Simulation summary

Q: What does LAK on r2SCAN geometries give for an O atom (bonded to 1 In, 1 Ga and 2 Zn; 3.23 Å from the defect) at an O vacancy holding one H (charge +1; as H on metal; the missing O was bonded to 1 Ga and 3 Zn; nearest metals Ga at 1.7 Å, Zn at 2.1 Å, Zn at 2.4 Å, Zn at 2.8 Å and Zn at 3.3 Å) in amorphous In-Ga-Zn-O (In:Ga:Zn = 1:3:6) (remark: such values missed their lab check; a learned potential made the glass)?
A: The quadrupole coupling C_Q of ¹⁷O is -2.74 MHz.

Q: What does PBE0-D3(BJ)//ωB97X-D3(BJ) give for the gas-phase dissociation AuMe(NH3) → Au(NH3) + CH3 (remark: not checked against measurements)?
A: The bond dissociation energy at 0 K is 3.29 eV.

Q: What does r2SCAN meta-GGA give for an In atom (bonded to 5 O and 1 H; to 6 O without the defect; 1.94 Å from the defect) at interstitial H (charge -1; as H on metal; nearest metals In at 1.9 Å, In at 1.9 Å, In at 3.1 Å, Zn at 3.1 Å and Zn at 3.2 Å) in indium zinc oxide (amorphous, 1 In per 2 Zn) (remark: not checked against measurements; a learned potential made the glass; usually not the lowest form at this charge; without the cell's charged background, about 0.2 eV higher per unit of positive charge; with the core hole its sign may differ)?
A: The initial-state In 1s binding-energy shift (relative to its element's mean in the defect-free film) is 0.04 eV and the initial-state In 1s binding-energy shift (relative to the same atom without the defect) is 0.01 eV.

Q: What does RPBE//rev-vdW-DF2 give for the reaction Ir(hfac)(CO)2* + O* → Ir(CO)2* + CF3C(O)2CHC(CF3)O* on Ir(111) (hfac: hexafluoroacetylacetonate) (remark: only an estimate, as no saddle converged)?
A: The activation barrier from the separately adsorbed reactants is 1.84 eV.

Q: What does r2SCAN meta-GGA give for a Ga atom (bonded to 4 O; 3.48 Å from the defect) at an O vacancy holding one H (charge -1; as H on metal; the missing O was bonded to 2 In and 2 Zn; nearest metals Zn at 1.8 Å, In at 2.1 Å, Zn at 2.1 Å, In at 2.4 Å and Ga at 3.3 Å) in amorphous InGaZnO4 cooled from the melt at 270 K/ps (remark: such values missed their lab check; a learned potential made the glass; it may ionize in a larger cell; metals trap two of the electrons, and in HSE06 such forms are almost never as stable as charge +1; the sign means little, as η is near 1)?
A: The quadrupole coupling C_Q of ⁷¹Ga is -11.7 MHz and the field-gradient asymmetry η is 0.94.

Q: What does LAK on r2SCAN geometries give for a Ga atom (neighbours O at 1.86, 1.87 and 1.87 Å; H at 1.53 Å; nearest metal Ga at 2.95 Å; 1.53 Å from the defect) at an O vacancy holding one H (charge 0; as H on metal; the missing O was bonded to 3 Ga; nearest metals Ga at 1.8 Å, Ga at 2.0 Å, Ga at 2.1 Å, Ga at 3.2 Å and Ga at 3.4 Å) in non-crystalline Ga2O3 (remark: a learned potential made the glass; this form is never the stable one in HSE06)?
A: The net s spin on the atom (in its PAW sphere) is 0.012 electrons, the net p spin on the atom (in its PAW sphere) is 0.015 electrons and the net d spin on the atom (in its PAW sphere) is 0.004 electrons.

Task: estimate the DFT (PBEsol) result for Hf-substituted perovskite SrTiO3 (1 Hf on Ti sites per 4 formula units) ((110) epitaxial film at a biaxial misfit strain of 0%, P1 phase) (remark: not checked against measurements; for one orientation of the dopants).
Answer: strain energy relative to the stress-free cell 2.7 meV per formula unit and mean in-plane stress (positive if tensile) -0.7 GPa

Q: What does r2SCAN+rVV10 give for a single Mo adatom on W(110) with Si in a quarter of its top layer (remark: the added element's arrangement is assumed)?
A: The distance to the nearest Si atom (at its lowest site) is 2.39 Å, the height above the clean surface's outermost atom (at its lowest site) is 1.44 Å, the Bader charge (at its lowest site) is -0.17 e and the magnitude of its Hirshfeld spin moment (at its lowest site) is 0.00 μB.

Task: estimate the HSE06 hybrid DFT result for Ti on Hf's site in HfO2 (space group Pca21) (net spin 1 μB at charge +1 and 0 μB at charge 0) (remark: the same atoms are lower as another defect; the host itself traps this carrier about as well).
Answer: transition level above valence band (+1/0) 0.51 eV and transition level below conduction band (+1/0) 5.58 eV

Task: estimate the HSE06 ΔSCF on r2SCAN+rVV10 geometries result for a C atom (in C2H4O; bonded to H, O and C, and to C of the surface) of reacted MeCHO (turned into C3H7O (with CH3 from the slab, on Si)) on α-cristobalite SiO2(101) with 2.4 OSiMe3 and 2.4 OH per nm² (coverage 0.61 per nm²) (remark: its lab check passed, but had no case like this; one of several forms of this termination; other products may be lower).
Answer: core-level C 1s binding energy (from the vacuum level of the adsorbate-free surface, calibrated to one measured line) 291.69 eV

Task: estimate the ωB97X-D3(BJ) result for gaseous InBrI⁻ (singlet, anion of: bromoiodoindium).
Answer: zero-point energy 0.023 eV

Q: What does r2SCAN+rVV10 give for an S atom (in F3S; bonded to 3 F, and to 2 Ru of the surface) of reacted SF4 (split into F3S (on Ru) and F (on Ru)) on bare Ru(0001) (coverage 0.99 per nm²) (remark: other products may be lower)?
A: The shortest bond length S-F is 1.63 Å, the longest bond length S-F is 1.69 Å, the shortest bond length S-Ru (to the surface) is 2.20 Å, the longest bond length S-Ru (to the surface) is 2.32 Å and the height above the adsorbate-free surface's top heavy atom is 1.9 Å.